DFT results

Ba5AuAg4 in P4/mmm, (110) surface, slab thickness = 5.6 Å by HISS (remark: doubtful: it includes the strain energy of another functional's geometry) => surface energy 0.37 J/m²
Pt5Ni4Cu in P4/mmm, (110) surface, slab thickness = 7.6 Å by LDA (remark: doubtful: it includes the strain energy of another functional's geometry) => surface energy 2.83 J/m²
Y2Ge3 in Immm, (001) surface, 4.2 Å film by optB88-vdW (remark: doubtful: it includes the strain energy of another functional's geometry) => surface energy 1.88 J/m²
ZrTiN2 in I41/amd, (001) surface, slab thickness = 4.4 Å by LDA (remark: doubtful: it includes the strain energy of another functional's geometry) => surface energy 1.79 J/m²
L12 VCo3, (111) surface, slab thickness = 10.0 Å by r2SCAN (remark: doubtful) => surface energy 2.15 J/m²
BiInS3 in Pnma, (001) surface, slab thickness = 13.0 Å by r2SCAN => surface energy 0.13 J/m²
RbLiTeCl6 in P312, (11-20) surface, slab thickness = 9.9 Å by HSE06 => surface energy 0.17 J/m²
InBNP in Cm, (010) surface, slab thickness = 6.0 Å by HSE06 (remark: doubtful: it includes the strain energy of another functional's geometry) => surface energy -0.15 J/m²